First-principles data

compound & space group & system & method & remark & result \\
\hline
MoSi2 & I4/mmm, no. 139 & interstitial Cl (Cl_i), competing low-energy geometry, Cl_Si plus the kicked-out Si in an off-lattice position, Cl coordination: 5 Mo + 5 Si, d(Cl–nearest ideal Si site) = 0.22 Å & r²SCAN & not checked against measurements & ΔE without ZPE vs. the lowest-energy r2SCAN site (Cl next to 2 Mo and 6 Si) 0.07 eV \\
Nb2N & P-31m & interstitial F, another low site, F next to 6 Nb and 2 N, 2.17 Å from the nearest ideal Nb site & r²SCAN & not checked against measurements & ΔE without ZPE vs. the lowest-energy r2SCAN site (F next to 4 Nb and 3 N) 0.23 eV \\
Cu & Fm-3m & interstitial Br, another low site, Br next to 7 Cu, 1.57 Å from the nearest ideal Cu site & r²SCAN & not checked against measurements; the small cell strains the interstitial, raising its energy & E − E_min, E_min being r2SCAN's most stable Br site (6 Cu neighbours, host Cu off its ideal sites), without zero-point correction 0.07 eV \\
TaN & P-62m, no. 189 & interstitial I (I_i), another low site, I takes a site of N and pushes that atom out, I next to 5 Ta and 5 N, host Ta/N displaced off the lattice sites, 0.41 Å from the nearest ideal N site & r²SCAN & not checked against measurements; the small cell strains the interstitial, raising its energy & relative energy (above r2SCAN's most stable site, which has I next to 5 Ta and 5 N, host Ta/N displaced off the lattice sites; without zero-point energy) 0.03 eV \\
IrO2 & P42/mnm & interstitial Cl, another low site, Cl takes a site of O and pushes that atom out, Cl next to 3 Ir and 4 O, host O displaced off the lattice sites, 0.26 Å from the nearest ideal O site & PBEsol on rescaled r²SCAN geometries & not checked against measurements & energy relative to the most stable r2SCAN site (Cl with 3 Ir and 2 O neighbors, host O displaced off the lattice sites) excluding zero-point energy 0.03 eV \\
Ta2N & P-31m, no. 162 & interstitial B (B_i), alternative local-minimum site for B (6 Ta, 1 N neighbours, host N displaced off lattice), 2.09 Å from the nearest ideal Ta position & r²SCAN & not checked against measurements; the lowest interstitial has a host atom off its site, which may take a high barrier to reach & energy relative to r2SCAN's most stable site (B next to 6 Ta, host N displaced off the lattice sites), without zero-point energy 0.08 eV \\
Ta & P42/mnm & interstitial H, another low site, H next to 4 Ta, 1.87 Å from the nearest ideal Ta site & r²SCAN+rVV10 on rescaled r²SCAN geometries & not checked against measurements & energy relative to the most stable r2SCAN site (H with 4 Ta neighbors) excluding zero-point energy 0.13 eV \\
ZrSi2 & Cmcm, no. 63 & interstitial Ar (Ar_i), competing low-energy geometry, Ar_Si plus the kicked-out Si in an off-lattice position, Ar coordination: 2 Zr + 7 Si, d(Ar–nearest ideal Si site) = 0.66 Å & r²SCAN & not checked against measurements & energy relative to the most stable r2SCAN site (Ar with 2 Zr and 7 Si neighbors, host Si displaced off the lattice sites) excluding zero-point energy 0.03 eV \\